Calculated properties

At the r²SCAN level, CuAgAl (C2/m) shows a colour parameter L* of 83, a CIE 1976 a* coordinate of -2, a CIE b* of 0.00 and a C*_ab of 2.
At the r²SCAN level, LaSc₂NiRh₂Sn₃ (Amm2) shows a colour parameter L* of 77, a CIE 1976 a* coordinate of 2, a CIE b* of 0.00 and a C*_ab of 2.
According to r²SCAN, NiPd₃As₂ (Ibam) has a colour parameter L* of 75, a CIE 1976 a* coordinate of 1, a CIE b* of 3 and a C*_ab of 3.
According to r²SCAN, Sc₂MnZn₃ (P6₃/mmc) has a colour parameter L* of 79, a CIE 1976 a* coordinate of 2, a CIE b* of 9 and a C*_ab of 9.
At the r²SCAN level, LaAm₃N₄ (Cmmm) shows a colour parameter L* of 61, a CIE 1976 a* coordinate of 1, a CIE b* of -3 and a C*_ab of 3.
According to r²SCAN, Y₂Sc₂CSb₂ (I4/mmm) has a colour parameter L* of 64, a CIE 1976 a* coordinate of 2, a CIE b* of -7 and a C*_ab of 7.
At the r²SCAN level, Mg₅NiAu₄ (P4/mmm) shows a colour parameter L* of 92, a CIE 1976 a* coordinate of 0.00, a CIE b* of 0.00 and a C*_ab of 1.
At the r2SCAN+rVV10 level, NiAlTe (R3m) shows a colour parameter L* of 70, a CIE 1976 a* coordinate of 6, a CIE b* of 1 and a C*_ab of 6.